Task: estimate the PET-OMat-S (machine-learned potential) result for W₂CoPt₉ in P4/mmm.
Answer: elastic constant C44 113.7 GPa, Poisson's ratio (Hill average) 0.336, longitudinal speed of sound in a polycrystal 4.243 km/s, transverse speed of sound in a polycrystal 2.111 km/s and elastic Debye temperature 284.1 K

Task: estimate the SevenNet-0 (machine-learned potential) result for ScCuOS in R3̄m.
Answer: elastic constant C44 52.04 GPa, Poisson's ratio (Hill average) 0.322, longitudinal speed of sound in a polycrystal 5.953 km/s, transverse speed of sound in a polycrystal 3.051 km/s and elastic Debye temperature 423.6 K

Task: estimate the PET-OMAD-S (machine-learned potential) result for Ti2VMo2 in R-3m.
Answer: elastic constant C44 47.87 GPa, Poisson's ratio (Hill average) 0.400, longitudinal speed of sound in a polycrystal 5.329 km/s, transverse speed of sound in a polycrystal 2.180 km/s and elastic Debye temperature 298.4 K

Q: What does PET-OMAD-S (machine-learned potential) give for Pb₄N₂HCl in R3̄m?
A: The elastic constant C44 is 26.79 GPa, the Poisson's ratio (Hill average) is 0.321, the longitudinal speed of sound in a polycrystal is 2.815 km/s, the transverse speed of sound in a polycrystal is 1.446 km/s and the elastic Debye temperature is 179.6 K.

Task: estimate the SevenNet-0+D3(BJ) (machine-learned potential) result for H4GeNBr3 in R3.
Answer: elastic constant C44 3.62 GPa and Poisson's ratio (Hill average) 0.374

Q: What does DFT (PBEsol) give for MgTaRuCu in F4̄3m?
A: The elastic constant C44 is 83.64 GPa, the Poisson's ratio (Hill average) is 0.366, the longitudinal speed of sound in a polycrystal is 4.871 km/s, the transverse speed of sound in a polycrystal is 2.240 km/s and the elastic Debye temperature is 305.9 K.

Q: What does PET-MAD-S 1.6 (machine-learned potential) give for Al₂PSb in P3m1 (lattice fixed to that of Ga₂PSb)?
A: The elastic constant C44 is 29.06 GPa, the Poisson's ratio (Hill average) is 0.284, the longitudinal speed of sound in a polycrystal is 5.663 km/s, the transverse speed of sound in a polycrystal is 3.110 km/s and the elastic Debye temperature is 355.7 K.

Task: estimate the MACE-MPA-0 (machine-learned potential) result for Pt2SeO in P4/mmm.
Answer: elastic constant C44 3.13 GPa and Poisson's ratio (Hill average) 0.453